Simulation summary

PET-MAD-S 1.6 (machine-learned potential) gives ZrNbCAs (P63mc) a ΔE relative to the P-3m1 ordered structure (10% unlike pairs) of 14.11 meV atom⁻¹.